First-principles data

Compound; Space group; Case; Functional; Result
Sn2Sr3O7; Cmcm; Au_Sn center, 1/4 substitution; DFT-r2SCAN; "lattice constant a 20.35 Å; b-axis lattice constant 5.855 Å; unit cell dimension c 5.738 Å; average distance from the dopant site to its 6 nearest neighbors 2.075 Å; relative change in mean atomic volume 0.346 %"
AgRhMg5; P4/mmm; Ni_Rh center, 1/4 substitution; DFT-r2SCAN; substitution energy 1.22 eV